First-principles data

A nanosheet of GeBi2Te4 in R3m (1L) was studied in DFT-LDA, where its energy of formation equals -0.10 eV per atom.